amorphous InGaZnO4, In atom (bonded to 6 O; to 5 O without the defect; 3.83 Å from the defect) at interstitial H (charge -1; as H on metal; nearest metals Ga at 1.6 Å, Zn at 2.0 Å, Ga at 2.8 Å, In at 3.0 Å and Ga at 3.3 Å); HSE06 on r2SCAN geometries (remark: such values missed their lab check, which had only other elements; a learned potential made the glass; usually not the lowest form at this charge; includes a lasting rearrangement of the glass); C_Q(¹¹⁵In) 247 MHz
amorphous In2O3, In atom (bonded to 4 O; 3.77 Å from the defect) at an O vacancy holding one H (charge +1; as H on metal; the missing O was bonded to 3 In; nearest metals In at 2.2 Å, In at 2.2 Å, In at 2.3 Å, In at 3.8 Å and In at 3.8 Å); LAK on r2SCAN geometries (remark: such values missed their lab check, which had only other elements; a learned potential made the glass); C_Q(¹¹⁵In) -239 MHz